{"compound": "reaction Al(CH3)2Cl* → Al(CH3)Cl* + CH3* on Al-terminated γ-TiAl(110) precovered with 8.8 CH3 per nm²", "system": "cell cross-section 1.37 nm^2", "method": "r²SCAN+rVV10//rev-vdW-DF2", "remark": "the same calculation in rev-vdW-DF2 missed its lab check on clean surfaces' barriers; the surface itself rearranges; the layer rearranges into a lower form than its reference; an adsorbed state may be short-lived; the layer has a lower arrangement that the search missed; the barrier may be too high, as the path starts above the reactants' lowest state; the saddle has no imaginary mode on a rigid slab; counts from the reactant's rearranged layer; the top may be too high, as its layer is in a higher form than the reactant's; the search may have missed a lower arrangement of the layer; may include a further rebuilding of the surface; the layer is metastable; DFT didn't follow the whole path; the slab's lower magnetic state isn't used", "activation barrier from the adsorbed reactant [eV]": 0.41}
{"compound": "amorphous In-Ga oxide (In:Ga = 1:5)", "system": "O atom (bonded to 3 Ga at 1.88 to 1.90 Å) (the higher in coupling of 2 such), defect-free, quenched sample 7", "method": "r²SCAN", "remark": "such values missed their lab check; a learned potential made the glass", "quadrupole coupling C_Q of ¹⁷O [MHz]": 6.53, "field-gradient asymmetry η": 0.38}
{"compound": "p(2×2) asymmetric-dimer reconstruction of clean Ge(100)", "system": "N atom (in C9H17N2Zr; bonded to 2 C and Zr, and to Ge of the surface) of the adsorbed product of the step ZrCp(NMe2)3 → Zr(C5H5)(NMe2)2* + NMe2*, areal coverage of 0.78 per square nanometer", "method": "r²SCAN ΔSCF on r²SCAN+rVV10 geometries", "remark": "its lab check passed, but had no case like this; the product may have lower forms", "core-level N 1s binding energy (from the vacuum level of the adsorbate-free surface, calibrated to one measured line) [eV]": 403.78}
{"compound": "amorphous indium gallium oxide with an atomic In:Ga ratio of 1:2", "system": "O atom (bonded to 1 In and 2 Ga; 2.91 Å from the defect) at interstitial H (charge +1; as a hydroxyl; nearest metals Ga at 2.3 Å, Ga at 2.5 Å, Ga at 2.6 Å, In at 2.8 Å and In at 2.9 Å)", "method": "r²SCAN", "remark": "such values missed their lab check; a learned potential made the glass", "quadrupole coupling C_Q of ¹⁷O [MHz]": 5.97, "field-gradient asymmetry η": 0.27}
{"compound": "zinc-blende GaP", "space_group": "F-43m", "system": "O on P's site next to interstitial H, charge 0, C3v symmetry, atom: the defect's O, with 1 H and 3 Ga as neighbours", "method": "r²SCAN", "remark": "the cell may be too small", "on-site force constant (stiffest axis, with all other atoms held) [eV/Å²]": 10.7, "on-site force constant (middle axis, with all other atoms held) [eV/Å²]": 10.6, "on-site force constant (softest axis, with all other atoms held) [eV/Å²]": 5.05}
{"compound": "amorphous In-Zn oxide (In:Zn = 1:2)", "system": "O atom (neighbours Zn at 1.96 Å (which has 4 O), Zn at 2.01 Å (4 O), In at 2.12 Å (5 O), Zn at 2.28 Å (4 O)), defect-free, quenched sample 6, 1 eV broadening, energy scale calibrated to ZnO's measured peak", "method": "LAK with a full core hole on r²SCAN geometries", "remark": "not checked against measurements; a learned potential made the glass", "peak cross-section of the O K-edge absorption (1st of 2 peaks) [Mb]": 1.07, "peak cross-section of the O K-edge absorption (2nd of 2 peaks) [Mb]": 1.05}
{"compound": "F-terminated m-HfO2(-111) (18.3 F nm⁻²)", "system": "surface O atom (bonded to 3 Hf; 3.2 Å below the adsorbate-free surface's top heavy atom; one of 2 alike) beside intact adsorbed Ta(NMe2)5, areal coverage of 0.76 per square nanometer", "method": "r²SCAN on r²SCAN+rVV10 geometries", "remark": "the surface is metastable, as it has a lower form; a bond of the surface opens", "Bader charge of O (ground state) [e]": -1.26, "Bader charge of O (with the core hole, counting its charge) [e]": -0.76, "range of the initial-state O 1s shifts over the like atoms (highest less lowest) [eV]": 0.07}
{"compound": "Si at the coincidence interface of Rh(111) with TiN(001)", "system": "one solute atom per 1.00 nm², matched at 16:11 surface cells, rotated by 4.3°, TiN strained by 2.4% and -0.8%", "method": "PBEsol", "remark": "not checked against measurements; an idealized interface, with no sites tried inside the TiN", "segregation energy from a substitutional site in bulk Rh (negative if bound) (most stable site) [eV]": -0.27}